Simulation summary

1. BaCuAl2 (space group R-3m), on the lattice of BaPtAl2: PBEsol resistivity at 300 K 36.2 μΩ cm
2. Ta3Ru2In3 (space group P-62m): r2SCAN (remark: doubtful) resistivity at 300 K 280.2 μΩ cm
3. ZrZn2Ga (space group P4/mmm): PBEsol resistivity at 300 K 13.0 μΩ cm
4. ZrNb5N6 (space group R32): PBEsol resistivity at 300 K 23.9 μΩ cm
5. SrNi2Ge2 (space group I4/mmm): r2SCAN resistivity at 300 K 42.8 μΩ cm
6. TiTaNiAu (space group P4mm): r2SCAN resistivity at 300 K 15.1 μΩ cm
7. BaPtCu4 (space group P-6m2): PBEsol resistivity at 300 K 18.4 μΩ cm
8. Hf3ZrPd2 (space group P4mm): PBEsol resistivity at 300 K 18.4 μΩ cm
9. Mo2SbP (space group Pmn21): r2SCAN resistivity at 300 K 73.9 μΩ cm
10. V4GaSiN2 (space group P-6m2): PBEsol resistivity at 300 K 44.6 μΩ cm
11. WRh (space group Pmma): PBEsol resistivity at 300 K 11.0 μΩ cm
12. ZrTa2W3 (space group P2/m), on the lattice of TiTa2W3: r2SCAN resistivity at 300 K 16.3 μΩ cm
13. SrAg2GaGe (space group I4mm): PBEsol resistivity at 300 K 16.3 μΩ cm
14. ScAgZnAl (space group F-43m): r2SCAN resistivity at 300 K 12.2 μΩ cm
15. HfTa2NbC4 (space group Pmm2): PBEsol resistivity at 300 K 20.8 μΩ cm
16. PdZn3 (space group P63/mmc): r2SCAN resistivity at 300 K 7.5 μΩ cm
17. TiGe2 (space group Fddd), on the lattice of TiSi2: PBEsol resistivity at 300 K 9.2 μΩ cm [measured: unstrained TiGe2 (Fddd): resistivity = 20 μΩ cm]
18. ZrIr2Zn (space group Fm-3m), on the lattice of ZrCu2Zn: r2SCAN (remark: doubtful) resistivity at 300 K 10.8 μΩ cm
19. V3W5 (space group Im-3m): PBEsol resistivity at 300 K 4.3 μΩ cm
20. Sr4Zn (space group Pm-3m): PBEsol resistivity at 300 K 95.0 μΩ cm
21. BaSrCuAg (space group F-43m): r2SCAN resistivity at 300 K 30.8 μΩ cm
22. Hf4Al2CB (space group P-3m1): PBEsol resistivity at 300 K 37.8 μΩ cm
23. Sc2ZrRu3Si3 (space group Amm2): PBEsol resistivity at 300 K 43.7 μΩ cm
24. Ta (space group Im-3m), +4.5% shear strain between [110] and [001]: PBEsol resistivity at 300 K 13.6 μΩ cm [measured: unstrained Ta (bcc, Im-3m): resistivity = 12.5 μΩ cm (298 K)]